Computed values

With r²SCAN, we obtain for Ni3In on amorphous HfO2 (remark: a learned potential made the glass) a metal work function after separation from the dielectric of 4.207 eV and an unrelaxed work of adhesion of 1.079 J m⁻².
Calculations on amorphous Si0.6Zr0.4O1.45N0.36 on GaN with r²SCAN (remark: a learned potential made the glass) yield a dielectric film density of 3.478 g/cm3 and an optical permittivity of the dielectric of 3.313.
With r²SCAN, we obtain for the interface between crystalline HfTi and HfO$_2$ (remark: a learned potential made the glass) a metal work function after separation from the dielectric of 3.798 eV and an unrelaxed work of adhesion of 4.813 J m⁻².
Calculations on CoAl(110) on top of C-terminated tungsten carbide-structured WC(0001) with r2SCAN+rVV10 yield a work of interfacial separation per unit area of 5.83 J m⁻², an interfacial work of adhesion (bounded above by 2γ of the metal) of 5.35 J m⁻², a Young contact angle θ$_Y$ of 0 deg and an interface spacing of 1.35 Å.
Calculations on Al(001) on top of Hf-terminated orthorhombic perovskite-structured SrHfO$_3$(101) with r2SCAN+rVV10 yield an interface spacing of 1.96 Å.
Calculations on a bilayer with PtSTe on top of ZrSeS with r2SCAN+rVV10 (remark: unreliable, as it has next to no gap) yield an interface binding energy of 14.67 meV/Å^2, an interlayer separation of 3.552 Å and a dipole-induced potential step at the interface of -0.263 eV.
With r²SCAN, we obtain for the Ge–Hf$_{0.8}$P$_{0.2}$O$_{2.1}$ interface (remark: a learned potential made the glass; this method failed its lab check) a dielectric film density of 6.860 g/cm3 and an optical permittivity of the dielectric of 3.369.
Calculations on the GaN–Zr$_{0.6}$Mg$_{0.4}$O$_{1.6}$ interface with dielectric-dependent PBE0 (remark: a learned potential made the glass) yield a computed E$_g$ (insulator) of 6.003 eV.
With r2SCAN+rVV10 with HSE06 band edges, we obtain for the CdSe(110) (F$\bar{4}$3m)/GeO$_2$(110) (P4$_2$/mnm) heterojunction a band offset VBM(CdSe) − VBM(GeO$_2$) of 2.10 eV and a band offset CBM(CdSe) − CBM(GeO$_2$) of -0.26 eV.
Calculations on the GaAs–Al$_2$Hf$_2$O$_7$ interface with r2SCAN with hybrid band edges (remark: a learned potential made the glass; this method failed its lab check) yield a CBO (barrier for electrons) of 2.198 eV and a VBO (barrier for holes) of 3.213 eV.
Calculations on ErSb deposited on Ga$_2$AsP(001) with r2SCAN with HSE06 band edges (remark: this method failed a lab check: a barrier's change between two contacts on one III–V crystal; this method failed a lab check: a barrier's change between two nitrides or other such compounds on Si or Ge; 4f levels left out) yield an n-type SBH of 0.60 eV and a p-type SBH of 1.20 eV.
With r2SCAN+rVV10 with HSE06 band edges, we obtain for the BAs(110) (F$\bar{4}$3m)/MgRh$_2$O$_4$(110) (Fd$\bar{3}$m) heterojunction a band offset VBM(BAs) − VBM(MgRh$_2$O$_4$) of 0.67 eV and a band offset CBM(BAs) − CBM(MgRh$_2$O$_4$) of -0.69 eV.
With r2SCAN+rVV10, we obtain for AgCd$_2$GaS$_4$(110) (Pmn2$_1$)/ZrS$_2$(0001) (P$\bar{3}$m1) an interface separation energy of 0.23 J m⁻², a minimum distance across the interface d$_{min}$ of 2.82 Å and an interfacial dipole shift of 0.14 eV.
Calculations on Ni(111) on C(001) (diamond structure) with r2SCAN+rVV10 (remark: this method failed its lab check) yield a work of interfacial separation per unit area of 4.03 J m⁻², an interfacial work of adhesion (bounded above by 2γ of the metal) of 4.03 J m⁻² and a Young contact angle θ$_Y$ of 51 deg. Experiment gives Ni on C (graphite) a work of adhesion of 2.985 J/m² (1773 K, liquid metal, not carbon-saturated, wetting angle).
Calculations on C2/m CuAl(001) on I4/mmm BaO2(001) with r2SCAN+rVV10 (remark: this method failed a lab check: work of separation) yield an interface separation energy of 4.60 J m⁻².
Calculations on the single-layer WS$_2$–Tm$_2$O$_3$ interface with r²SCAN (remark: a learned potential made the glass; this method failed its lab check) yield a dielectric film density of 8.942 g/cm3 and an optical permittivity of the dielectric of 3.737.